Computed values

vdW-DF run on trigonal Hf2SnS4Se2 [P-3m1, no. 164], +5.4% shear deformation between [0001] and [1-100] finished: calculated band gap = 0.50 eV